Simulation summary

## triclinic Na4MnO4 [P-1, #2], element: Na
r2SCAN+U results
binding energy Eb of the least strongly bound sodium atom: 1.98 eV
deinsertion voltage for the most easily removed sodium atom: 1.98 V
negative of the relaxation volume of the lowest-energy Na vacancy: -2.0 Å³
change in net cell magnetisation due to a single neutral Na vacancy: -1 Bohr magnetons